First-principles data

- In-doped m-ZrO2 (P21/c), 6.25 cat% In, with 1.56% compensating O vacancies, fully relaxed Zr30In2O63 supercell, one special quasi-random structure: HSE06 hybrid DFT (remark: not checked against measurements) calculated band gap (counting any defect levels) 4.97 eV
- α-cristobalite SiO2(101) with 4.9 single silanols per nm², reaction O-SiMe2(NMe2)* + O3 → O-SiMe2(NMeCH2-OOOH)* (oxidant's insertion; following O-H* + SiMe2(NMe2)2 → O-SiMe2(NMe2)* + HNMe2; the grafted Si is bonded to one O of the surface), 1.63 nm² cell: HSE06-D3(BJ)//r²SCAN+rVV10 (remark: not checked against measurements) reaction energy relative to the separated reactants -2.12 eV, ΔE_rxn from the separated reactants to the product, at the most favourable site found -2.52 eV
- Ru(CH3C(CH2)CC(CH2)CH3) surface species on the (10-11) facet of Ru: optB88-vdW//rev-vdW-DF2 (remark: the same calculation in rev-vdW-DF2 missed its lab check) formation energy w.r.t. Ru(s) + CH4(g) + H2(g) 5.20 eV
- Ga1 In1 O4 Zn1 in R3m, substitutional erbium impurity at the indium site, modeled as ordered, uncharged defect: r2SCAN meta-GGA erbium–oxygen distance for the 3 closest oxygen neighbors 2.23 Å, Er–O bond-stretching force constant (3 nearest O neighbours) 4.5 eV/Å², Er–O distance (4th to 6th nearest O atoms) 2.27 Å, k_stretch(Er–O) for the 4th–6th nearest O 3.0 eV/Å²
- CH3CHCH2* dissociation to CH3CCH2* and H* on the Mo/N termination of β-Mo2N(001): harmonic transition-state theory on RPBE//rev-vdW-DF2 log10(k_f/s⁻¹) at 200 °C 8.7, log10(k_f/s⁻¹) at 300 °C 9.5, log10(k_f/s⁻¹) at 400 °C 10.0, 300 °C reverse rate constant per site at unit coverages, log10(k/s⁻¹) 7.6, log10 of the reactive sticking coefficient at 300 °C -6.9
- the reaction Al(C2H5)3(g) + Ni(CO)4(g) → NiAl(s) + 3 C2H4(g) + 4 CO(g) + 3/2 H2(g): CCSD(T) with measured sublimation enthalpies and rev-vdW-DF2's formation energy of the solid Δ_rH(298 K) 2.82 eV
- a-HfO2 with 6.7 F/nm², reaction Hf(OCH3)* + F* + CH3OH(g) → Hf(OCH3)2* + HF(g) at a top Hf atom (originally bonded to 5 F and 1 O), A = 1.19 nm² per surface cell: r²SCAN+rVV10 (remark: not checked against measurements; one patch of a glass that a learned potential made; the surface is metastable, as it has a lower form) reaction energy of the ligand uptake step 0.06 eV
- wurtzite Al0.67Sc0.33N with Ga on 8.33% of the cation sites, (0001) film at +1% biaxial strain, one quasi-random Al28Sc16Ga4N48 cell, lowest unconstrained path found for polarization reversal in 48 formula units: HSE06 on r²SCAN+rVV10 geometries (remark: not checked against measurements) polarisation switching barrier 57.0 meV per formula unit
- Ir1 Si1 in Pnma, V_Ir–N complex, N neighboring 3 Si and 1 Ir, vacancy creation included, reference states: N2(g) for added N, elemental iridium for removed Ir: RPBE on rescaled r²SCAN geometries (remark: not checked against measurements) heat of solution without zero-point correction 2.18 eV, impurity solution energy after r2SCAN zero-point correction 2.22 eV
- reaction C6H6* → CHCHCHCHCHCH* on Ni(111): rev-vdW-DF2 length of the breaking C-C bond at the TS 2.09 Å, ν‡ (magnitude of the imaginary frequency, fixed slab) 363 cm^-1, net adsorbate charge at the transition state from Bader analysis -0.62 e, zero-point energy correction to the forward activation energy -0.10 eV
- single Co adatom on uncoated TiN(100): r²SCAN+rVV10 (remark: this method missed its lab check on metal adatoms; the program warned about an electronic state; functionals disagree on its spin) adatom adsorption energy E_ads (gas-phase atom as zero, negative if bound) -2.310 eV
- As2Se3 in C2/m, interstitial N: DD-RSH-CAM (remark: a lower state may be missing; may be too deep; this method missed its lab check) transition level ε(0/-) measured from the VBM 0.19 eV, transition level ε(0/-) measured down from the CBM 0.75 eV
- gas-phase dissociation MeN=CH2⁺ → CH2NCH2 + H⁺, parent molecule: N-methylmethanimine: ωB97M-V//ωB97X-D3(BJ) (remark: not checked against measurements) E_diss at 0 K 8.18 eV
- 4H-SiC, complex formed by a carbon vacancy and a substitutional nitrogen impurity at the carbon site, 4H crystal, complex on hexagonal (h) and cubic (k) carbon sites, Q = 0, electron spin 1/2, roughly Cs geometry: HSE06 hybrid DFT total spin-up minus spin-down population of the C atoms 0.35 electrons, total spin-up minus spin-down population of the N atoms -0.01 electrons, total spin-up minus spin-down population of the Si atoms 0.65 electrons
- Mo(110) at zero adsorbate coverage, etch step NF3(g) → F (on 3 Mo) + NF2 (on 1 Mo) (NF3 breaking its N-F bond), A = 1.12 nm² per surface cell: r²SCAN+rVV10 (remark: not checked against measurements) binding energy of the reactant on the surface before reaction (negative if bound) -0.50 eV, reaction energy from the separated reactants to the product -4.44 eV
- C2H6 on Pt(111): rev-vdW-DF2 (remark: this method missed its lab check) adsorption energy, with more negative values meaning stronger binding -0.29 eV, formation energy referenced to gas-phase CH4 and H2 0.42 eV